Computed values

DFT (r2SCAN) gives YPtAl3 (Pnma) a mean ε2 over 800–2500 nm (interband only, no Drude term) of 31.
DFT (r2SCAN) gives Sc3RuGe3 (C2/m) an electron occupation of the 4p subshell per germanium atom of 3.1 and an occupied Ge 4p band centre relative to EF of -3.09 eV.
r2SCAN+rVV10 gives Cs3LaBi2O6 (P-3m1) a cell volume per atom of 23.5 A^3/atom.
DFT (r2SCAN) predicts that ScPdZnGa (F-43m) has a Sc 3d PDOS at EF (states/eV/Sc atom) of 0.56, a Pd 4d PDOS at EF (states/eV/Pd atom) of 0.27, a Zn 3d PDOS at EF (states/eV/Zn atom) of 0.006, a Ga 4s PDOS at EF (states/eV/Ga atom) of 0.029 and a Ga 4p PDOS at EF (states/eV/Ga atom) of 0.21.
hybrid DFT (HSE06) predicts that Mg4VO5 (I4/m) has a calculated E_gap of 3.24 eV.
DFT (r2SCAN) predicts that FeRhIrPt (Pmmm) has a density of states at the Fermi energy including spin-orbit interaction of 0.70 per eV per atom and an atomization energy per atom with SOC of 5.52 eV per atom.
DFT (r2SCAN) predicts that Li3PdNp2S6 (C2/m) has a formation energy per atom of -1.50 eV per atom.
r2SCAN+rVV10 predicts that Cd(NH3)2B6O10N2H6 (Fdd2) has a minimum nitrogen–hydrogen bond distance d_min of 1.01 Å, a minimum boron–oxygen bond distance d_min of 1.36 Å and a minimum cadmium–nitrogen bond distance d_min of 2.28 Å.